First-principles data

| compound | space group | functional | surface energy γ [J/m2] |
|---|---|---|---|
| hexagonal Nb2Fe3Al(11-20) surface | P63/mmc, no. 194 | r2SCAN | 2.49 |